First-principles data

potassium tantalate(11-20) slab [#148], 8.1 Å thick by r²SCAN+rVV10 => surface formation energy 0.78 J/m²
β1-Cu3Al [Fm-3m], Ir substituting for Al, 1 in 8 by r²SCAN+rVV10 => near-Fermi-level density of states (DOS, window half-width ≈ 0.4 eV) 0.272 states/eV per atom
C15 NbCo2 [Fd-3m], Cu substituting for Nb, 1 in 8 by HSE => near-Fermi-level density of states (DOS, window half-width ≈ 0.4 eV) 0.427 states/eV per atom, electron spin polarization in an energy window around EF 10.29 %, net spin magnetic moment per cell 35.28 Bohr magnetons, largest local magnetic moment (spin contribution) 2.253 Bohr magnetons
MgLa2PtO6 [#14] by MACE-MPA-0 (machine-learned potential) => Voigt–Reuss–Hill shear modulus 59.61 GPa, E_VRH 156.6 GPa, polycrystalline Poisson's ratio ν (Hill average) 0.313, polycrystalline longitudinal sound velocity 5.350 km s⁻¹, polycrystalline transverse sound velocity 2.791 km s⁻¹, Debye temperature ΘD from the average sound velocity 396.7 K
Ba2Pd6AlSb(11-20) slab [#166], 10.3 Å thick by optB88-vdW (remark: doubtful: the cell's symmetry or starting geometry may have kept it from a lower structure) => E_vac − EF 4.15 eV
Mg2Pd5Ag4Au [Cm] by SevenNet-l3i5 (machine-learned potential) => cell volume per atom 16.8 Å3/atom
KMgSbCl6(11-20) slab [#149], 6.7 Å thick by HSE => calculated Eg (direct) 4.844 eV
K2MnI5 [I4mm], (100) surface, 4.2 Å film by HISS => largest local magnetic moment (spin contribution) 4.430 Bohr magnetons
RbGaP [#12], neutral phosphorus interstitial, 36-atom cell, μi = μi(pure element) by optB88-vdW (remark: doubtful: it includes the strain energy of another functional's geometry) => energy of formation 1.31 eV
Ca2Ni3O8 [#12] by HSE => calculated Eg 2.42 eV
PtPdSi4(11-20) slab [#166], 4.1 Å thick by LDA (remark: doubtful: it includes the strain energy of another functional's geometry) => surface formation energy 1.37 J/m²
TiPd2 [#139], antimony dopant on a palladium site, substitution level 1/18 by r²SCAN => near-Fermi-level density of states (DOS, window half-width ≈ 0.4 eV) 0.495 states/eV per atom
Hf5Rh4Cu [#123], neutral copper-on-rhodium antisite defect (next to 1 Cu, 8 Hf and 5 Rh), 40 atoms per supercell by r²SCAN => near-Fermi-level density of states (DOS, window half-width ≈ 0.4 eV) 0.734 states/eV per atom
ScZr3Sn2 [#115], neutral zirconium monovacancy (8-fold site), 24 atoms per supercell by LDA => near-Fermi-level density of states (DOS, window half-width ≈ 0.4 eV) 0.972 states/eV per atom
AgCu5P [#123] by LDA => near-Fermi-level density of states (DOS, window half-width ≈ 0.4 eV) 0.335 states/eV per atom
VMo2(010) slab [#11], 10.9 Å thick by HSE (remark: doubtful: it includes the strain energy of another functional's geometry) => surface formation energy 3.19 J/m²
Pb3Sn3S2Se4 [P-3m1], (10-10) surface, 10.9 Å film by LDA => ionization potential 4.88 eV
Fe2HfF8(110) slab [#121], 7.0 Å thick by SOGGA => largest local magnetic moment (spin contribution) 3.675 Bohr magnetons
Co2TlSe2 [I4/mmm], (101) surface, 10.9 Å film by PBEsol+DMFT => maximum dynamically screened moment of a d shell in the paramagnetic state 0.512 Bohr magnetons, max. instantaneous d moment 1.527 Bohr magnetons, m*/m_band 1.605
SrBiO3(11-20) slab [#148], 6.1 Å thick by HSE => ionization potential 6.03 eV
Hf2Zr3N4(10-10) slab [#164], 11.1 Å thick by r²SCAN => mean nearest-neighbour (NN) spacing 2.187 angstrom, distance between the top and bottom atomic planes of the slab 9.876 angstrom, smallest interatomic separation 2.021 angstrom
HfTi2VO8 [#8] by EV93 => largest local magnetic moment (spin contribution) 0.976 Bohr magnetons
BaSr2FeSn2O9 [#164] by LDA+U => near-Fermi-level density of states (DOS, window half-width ≈ 0.4 eV) 0.245 states/eV per atom, electron spin polarization in an energy window around EF 35.32 %, largest local magnetic moment (spin contribution) 3.769 Bohr magnetons
MnAu3 [I4/mmm] by r²SCAN => elastic stiffness c12 124.8 GPa, elastic stiffness c13 129.0 GPa, elastic stiffness c33 167.4 GPa, elastic stiffness c44 47.33 GPa, largest local magnetic moment (spin contribution) 4.400 Bohr magnetons, polycrystalline Poisson's ratio ν (Hill average) 0.402
TiMoB4 [#191] by HSE => near-Fermi-level density of states (DOS, window half-width ≈ 0.4 eV) 0.288 states/eV per atom
Zr2TaS6, free-standing 2D crystal by mBEEF (remark: doubtful) => near-Fermi-level density of states (DOS, window half-width ≈ 0.4 eV) 0.395 states/eV per atom
InAlNSb [P3m1] by GGA-PBEsol => lowest q = 0 optical phonon frequency ν_opt (minus sign if imaginary) 60.54 cm-1
Y3Ag2Al [#123] by PET-OMAD-S (machine-learned potential) => Voigt–Reuss–Hill shear modulus 29.27 GPa, E_VRH 76.40 GPa, elastic stiffness c11 88.00 GPa, elastic stiffness c12 52.55 GPa, elastic stiffness c13 54.74 GPa, elastic stiffness c33 88.23 GPa
HfZrCoSi2(010) slab [#12], 7.7 Å thick by r²SCAN+rVV10 => surface formation energy 2.86 J/m²
wadsleyite (magnesium orthosilicate) [#74] by mBJ => calculated maximum gap around the Fermi energy 6.794 eV, calculated highest occupied to lowest unoccupied eigenvalue gap 6.794 eV [lab value: Mg2SiO4 (forsterite, Pnma): band gap = 8.8 eV]
Mg3YPd4 [#123], zirconium dopant on an yttrium site, substitution level 1/4 by MS-B86bl (remark: doubtful: it includes the strain energy of another functional's geometry) => substitution energy E_sub 0.20 eV
CdSiP2 [I-42d] by HISS+SOC => calculated Eg 2.28 eV [lab value: band gap = 2.2 eV (chalcopyrite, 298 K)]